Simulation summary

rutile GeO2 [P4_2/mnm], mercury incorporated on the germanium sublattice (HgGe), charge -1, spin 1/2, about D2h symmetry, nucleus: Ge with 6 O at 1.85 to 1.90 Å, 3.45 Å from the atom with the most spin, mean of 4 alike
functional: HSE
e²qQ/h of ⁷³Ge: 11.8 MHz
η_EFG: 0.61
spin density integrated over the atom's Voronoi cell: 0.000 electrons
PAW-sphere s spin population of the atom: -0.001 electrons
atomic d spin population ρ_d (PAW sphere): 0.001 electrons

cubic BN (F-43m) containing 2.7×10²¹ cm⁻³ substitutional Se on N sites (3.12% site fraction), periodically doped with neutral impurities, r2SCAN cell parameters from before doping, excluding SOC
functional: HSE06 on r2SCAN geometries
remark: this method missed its lab check
conduction-electron optical mass m_opt: 0.424 m₀
unscreened plasma energy ħω_p: 2.94 eV

zincblende InP, beryllium–vacancy complex (BeIn–VP), global-minimum configuration found for each charge state
functional: r²SCAN
relaxation volume in charge state 0: -29.6 Å3
(dE_f/dε_∥)_min over orientations, (001) biaxial strain, tension positive, q = 0: 96 meV/%
upper bound over defect orientations of the formation energy change per unit tensile biaxial strain in the (001) plane, defect charge 0: 152 meV/%
minimum ∂E_form/∂ε over orientations, uniaxial tension along [110] with lateral relaxation, charge state 0: 19 meV/%
highest slope of formation energy vs. tensile strain among defect orientations, uniaxial stress along [110], charge 0: 131 meV/%

gas-phase ligand exchange Ta((CH3)3CN)(N(CH3)2)3 + Al(CH3)3 → Ta((CH3)3CN)(N(CH3)2)2(CH3) + Al(N(CH3)2)(CH3)2
functional: ωB97M-V//ωB97X-D3(BJ)
remark: not checked against measurements
ΔH_rxn at 298 K: -2.0 kJ/mol
reaction Gibbs energy Δ_rG at 100 °C and 1 bar: -6.1 kJ/mol
reaction Gibbs energy Δ_rG at 200 °C and 1 bar: -7.8 kJ/mol
reaction Gibbs energy Δ_rG at 300 °C and 1 bar: -9.7 kJ/mol
reaction Gibbs energy Δ_rG at 400 °C and 1 bar: -11.6 kJ/mol

amorphous In-Ga-Zn oxide (In:Ga:Zn = 1:3:6), O atom (bonded to 1 In, 1 Ga and 1 Zn; 2.56 Å from the defect) at interstitial H (charge -1; as a hydroxyl; nearest metals Zn at 2.5 Å, Zn at 2.6 Å, In at 2.7 Å, In at 2.8 Å and In at 3.1 Å)
functional: r²SCAN
remark: such values missed their lab check; a learned potential made the glass; metals trap two of the electrons, and in HSE06 such forms are almost never as stable as charge +1
nuclear quadrupole coupling constant C_Q of ¹⁷O: 6.20 MHz
quadrupolar asymmetry: 0.62

an extra Ir atom in hydrogenated amorphous silicon carbonitride (SiCN:H) with 21% H, charge 0, mean over cells
functional: PBEsol on r2SCAN geometries
remark: not checked against measurements; the glass is a bond-switching model; charge or spin leaves the guest in some cells; the guest binds to a flaw of the glass in some cells; the glass settles at the lowest site, which raises the barrier; a lower path may be missing
migration energy barrier to a distance of 10 Å, referenced to the lowest site: 4.43 eV

AlH(CH3)2* → AlH(CH3)* + CH3* on the (110) face of NiAl, Al/Ni-terminated, with 1.2 iPr-amd nm⁻² preadsorbed, 1.64 nm² cell, iPr-amd: N,N'-diisopropylacetamidinate
functional: harmonic transition-state theory on rev-vdW-DF2
remark: this method missed its lab check on clean surfaces' barriers
log10 of the forward rate constant in s⁻¹ at 200 °C: 7.3
log10 of the forward rate constant in s⁻¹ at 300 °C: 8.1
log10 of the forward rate constant in s⁻¹ at 400 °C: 8.7
log10 of the reverse rate coefficient in s⁻¹ per surface site at 300 °C, for unit coverages of the reacting species: 10.6
log10 of the probability of reaction per impinging gas molecule at 300 °C, provided the layer does not block it: 0.0

monoclinic Ga2O3, titanium–vacancy complex (TiGa–VO), Ga site with 6 O neighbours at a mean 2.00 Å and O site with 4 Ga neighbours at a mean 2.01 Å, magnetic moment 1 μ_B at q = +2 and 0 μ_B at q = +1, metastable configuration at q = +1
functional: r²SCAN
remark: one charge is never the lowest (negative U); it has rearranged away from the named sites; the pair isn't bound at some charges; such energies were too low in their lab check
vertical photoionisation energy for electron release from charge state +1: 2.54 eV

α-AlF3(01-12) (CN = 5 site), ligand transfer F* + GaCl3 → Cl* + GaFCl2, which hands Cl to a top Al atom (originally bonded to 5 F), surface unit cell of 1.92 nm²
functional: HSE06-D3(BJ)//r2SCAN+rVV10
remark: not checked against measurements
energy of the most stable bound state found, relative to the separated reactants: -1.88 eV

clean Rh(111), ordered monolayer of the thiol C11H24S (R-SH → RS* + ½ H2, R = undecyl), 5.36 molecules/nm², 1 per cell
functional: optB88-vdW on rev-vdW-DF2 geometries
remark: not checked against measurements
ΔE_rxn per molecule (vs uncoated surface + gas, negative if favourable): -2.98 eV

non-crystalline In–Ga–Zn oxide with [In]:[Ga]:[Zn] = 1:1:4, O atom (bonded to 4 Zn; 2.59 Å from the defect) at interstitial H (charge -1; as H on metal; nearest metals Zn at 1.8 Å, Ga at 1.8 Å, Zn at 2.2 Å, Zn at 2.5 Å and Zn at 2.7 Å)
functional: LAK on r2SCAN geometries
remark: such values missed their lab check; a learned potential made the glass; usually not the lowest form at this charge
nuclear quadrupole coupling constant C_Q of ¹⁷O: 1.66 MHz

thermal ALD of Co on Co(0001) from CoCp2 and N2O, doses: 10 Pa for 2 s then 100 Pa for 10 s, with 5 s purges
functional: a mean-field microkinetic model on optB88-vdW//rev-vdW-DF2 (worse than guessing on published processes)
remark: this model missed its lab check; the model has no sink for the precursor's carbon, so any that stays limits growth; saturation is unsure, as dense layers rebuild the surface; self-limited growth
net Co atom uptake per ALD cycle at 400 °C: 2.1 atoms/nm²

a-InGaZnO4 model prepared by cooling at 3 K/ps, Zn atom (bonded to 3 O; to 4 O without the defect; 1.52 Å from the defect) at an O vacancy (charge 0; the missing O was bonded to 1 In, 1 Ga and 1 Zn; nearest metals Zn at 1.5 Å, In at 1.6 Å, Ga at 2.6 Å, Ga at 3.3 Å and In at 3.7 Å)
functional: HSE06 on r2SCAN geometries
remark: such values missed their lab check; a learned potential made the glass
⁶⁷Zn quadrupolar coupling constant C_Q: 26.6 MHz

OH-terminated α-cristobalite SiO2(101) with 4.9 OH nm⁻² as single silanols, reaction O-SiH2(NEt2)* + H2O2 → O-SiH2(OOH)* + HNEt2 (co-reactant's ligand exchange; following O-H* + SiH2(NEt2)2 → O-SiH2(NEt2)* + HNEt2; the grafted Si is bonded to one O of the surface), 1.63 nm² surface cell
functional: HSE06-D3(BJ)//r2SCAN+rVV10 with a CCSD(T) cluster correction
remark: r2SCAN+rVV10 missed its lab check on barriers; other bonds change too
E(TS) − E(adsorbed reactants): 0.49 eV
relative energy of the TS (separated reactants = 0): -0.14 eV
ΔE‡_rev (adsorbed products → TS): 0.90 eV
largest energy rise from any state to any later state along the reaction coordinate, including product desorption: 0.76 eV

3C-GaP, platinum incorporated on the gallium sublattice (PtGa), global-minimum configuration found for each charge state
functional: DD-r2SCAN
remark: the spin is unsure; not checked against measurements
charge-state transition level (+/0) referenced to the VBM: 0.28 eV
pressure dependence of the (+1/0) level above E_V, d(E_T − E_V)/dP: 2 meV/GPa
pressure dependence of the (+1/0) level depth below E_C, d(E_C − E_T)/dP: -20 meV/GPa

bare AlN(10-10), surface Al atom (bonded to 3 N, and to Cl of the adsorbate; 0.1 Å below the adsorbate-free surface's top heavy atom) beside reacted SiHCl3 (split into Cl2HSi (on Al and N) and Cl (on Al)), coverage 1.08 per nm²
functional: r2SCAN on r2SCAN+rVV10 geometries
remark: other products may be lower
Bader charge on Al in the ground state: 2.39 e
final-state partial charge on Al from Bader analysis, including the charge of the core hole: 2.65 e